{"formula": "rock-salt scandium monoselenide (110) surface", "case": "15.3 Å thin film", "xc": "r²SCAN", "mean distance to the nearest neighbour [Å]": 2.676, "distance between the film's outermost nuclei [Å]": 13.78, "shortest distance between two atoms [Å]": 2.573}